crystal; theory; remark; result
fcc Co (100) on top of tetragonal MnAl (001); r²SCAN+rVV10; -; "work of separation 4.05 J/m2; shortest nearest-neighbor distance across the interface 2.41 angstrom; contact potential difference 0.648 eV"
P4/nmm NdSF(001) on R-3m RbLaSe2(0001), fit 2; r²SCAN+rVV10; -; "work of separation 0.249 J/m2; shortest nearest-neighbor distance across the interface 3.53 angstrom; dipole-induced potential shift at the interface 2.41 eV"
Fm-3m Pd(111) on I41/amd YVO4(100); r²SCAN+rVV10; this method failed a lab check: work of separation; work of separation 0.908 J/m2
cubic YB6 (110) on top of trigonal La2O2S (01-11); r²SCAN+rVV10; this method failed a lab check: work of separation; work of separation 1.46 J/m2
hexagonal Mg (0001) on top of 4H SiC (0001)A; r²SCAN+rVV10; this method failed a lab check: work of separation; work of separation 2.65 J/m2
hexagonal Dy (10-10) on top of orthorhombic SrN6 (001); r²SCAN+rVV10; this method failed a lab check: work of separation; work of separation 2.76 J/m2
I4/mmm Sr4P2O(001) on P63/mmc WSe2(0001); r²SCAN+rVV10; -; "work of separation 0.451 J/m2; shortest nearest-neighbor distance across the interface 3.17 angstrom; dipole-induced potential shift at the interface -0.770 eV"
cubic BaSe (100) on top of Ruddlesden-Popper Ca3Ti2O7 (100); r²SCAN+rVV10; -; "work of separation 0.546 J/m2; shortest nearest-neighbor distance across the interface 2.70 angstrom; dipole-induced potential shift at the interface 0.562 eV"